Computed values

When a neutral Fe vacancy in VMnFeCo in F-43m (32-atom cell) is calculated with PBEsol+DMFT, the maximum dynamically screened moment of a d shell in the paramagnetic state is 2.067 Bohr magnetons and the maximum instantaneous local moment of a d shell is 2.763 Bohr magnetons.

When orthorhombic Fe4Pd2Pt3 in Fmm2 is calculated with PBEsol+DMFT, the maximum dynamically screened moment of a d shell in the paramagnetic state is 2.743 Bohr magnetons and the maximum instantaneous local moment of a d shell is 2.918 Bohr magnetons.

We ran PBEsol+DMFT on the V_O⁰ defect (site 2 of 4) in tavorite LiNiSO4F (calculated in a cell of 32 atoms) and found that its maximum dynamically screened moment of a d shell in the paramagnetic state is 1.913 Bohr magnetons and its maximum instantaneous local moment of a d shell is 1.936 Bohr magnetons.

When alpha-Ti in P63/mmc is calculated with PBEsol+DMFT, the maximum dynamically screened moment of a d shell in the paramagnetic state is 0.097 Bohr magnetons, the maximum instantaneous local moment of a d shell is 1.677 Bohr magnetons and the quasiparticle mass enhancement is 1.199.